With HSE06 ΔSCF, we obtain for a Si atom (bonded to 1 O at 1.66 Å, 1 N at 1.70 Å and 2 Si at 2.35 to 2.37 Å; bonded to the added N; 2.7 Å into the Si from the interface) at a regular Si-Si bond with added NH (charge 0; 1.4 Å into the Si from the interface) in a stack of Si(001) with an overlayer of SiO$_{2}$ (model 2) (remark: atoms' shifts narrowly missed their lab check; one small model of the interface; the frozen core made Si's shifts 12% too large in test molecules) a XPS binding-energy shift of Si 2p from the same atom's defect-free value of 0.30 eV.
Calculations on a Si atom (bonded to 1 H at 1.46 Å and 3 O at 1.61 to 1.64 Å; bonded to the added H; 5.1 Å into the amorphous SiO2 from the interface at the Si face (0001) of 4H-SiC) at interstitial H (charge -1; 5.3 Å into the amorphous SiO2 from the interface at the Si face (0001) of 4H-SiC) in a stack of SiO$_{2}$ (nitrided) on SiC (4H polytype, polar planes) with HSE06 ΔSCF (remark: atoms' shifts narrowly missed their lab check; one small model of the interface; atoms move off their sites; the frozen core made Si's shifts 12% too large in test molecules) yield a XPS binding-energy shift of Si 2p from the same atom's defect-free value of -1.62 eV.
Calculations on substitutional platinum complexed with a vacancy in Si (silicon) (charge -2, atom: Si with 3 Si at 2.37 to 2.46 Å and 1 Pt at 2.56 Å, 2.0 Å from the defect) with HSE06 ΔSCF on r2SCAN geometries (remark: such values missed their lab check; one k-point can split like atoms by about 0.3 eV; the frozen core may make Si's shifts 10 to 20% too large) yield a binding-energy shift of the Si 2p photoemission peak from its position in the defect-free material of -0.50 eV.
With HSE06 ΔSCF on r2SCAN geometries, we obtain for oxygen at the carbon position complexed with oxygen at the carbon position in 4H-silicon carbide (4H polytype, charge +2, on the C site with 4 Si at 1.88 to 1.90 Å, atom: Si with 1 O at 1.80 Å, 2 C at 1.86 Å and 1 Si at 2.37 Å, 1.8 Å from the defect) (remark: such values missed their lab check; the frozen core may make Si's shifts 10 to 20% too large) a Si 2p core-level shift relative to the same site in the perfect crystal of 1.32 eV and a Si 2p XPS chemical shift vs. the mean of all silicon sites in the defect-free crystal of 1.30 eV.
With PBEsol ΔSCF on HSE06 geometries, we obtain for a Si atom (bonded to 4 O at 1.57 to 1.74 Å; 2.4 Å from the defect's centre; 2.2 Å into the amorphous SiO2 from the interface) at interstitial H (charge +1; 3.0 Å into the amorphous SiO2 from the interface) in a stack of SiO$_{2}$/Si$_{0.75}$Ge$_{0.25}$(110) strained to Si (remark: atoms' shifts narrowly missed their lab check; one small model of the interface; the frozen core made Si's shifts 12% too large in test molecules; includes this model's interface dipole) a Si 2p core-level shift (CLS) from the mean binding energy inside the Si$_{0.75}$Ge$_{0.25}$ in the absence of the defect of 4.40 eV, an initial-state part of ΔE$_{B}$(Si 2p) w.r.t. the mean E$_{B}$ of interior sites in Si$_{0.75}$Ge$_{0.25}$ with the defect absent of 2.42 eV and a Si 2p final-state shift vs. the average peak position in the interior of the pristine Si$_{0.75}$Ge$_{0.25}$ of 1.98 eV.
Calculations on a Si atom (bonded to 1 O at 1.72 Å and 2 Si at 2.44 Å; 0.0 Å from the defect's centre; at the Si/SiO2 interface at the channel's upper face) at a Si dangling bond (backed by two Si and one O) (charge -1; at the Si/SiO2 interface at the channel's upper face) in a stack of HfO$_{2}$/nitrided SiO$_{2}$/Si(001) with r2SCAN ΔSCF on HSE06 geometries (remark: atoms' shifts narrowly missed their lab check; one small model of the interface; the frozen core made Si's shifts 12% too large in test molecules) yield a ΔBE(Si 2p) vs. the interior mean of defect-free Si of -0.47 eV.